DFT results

At the WC level, ordered In0.5Ga0.5 [P-6m2] shows a volume of 22.1 Å³/atom.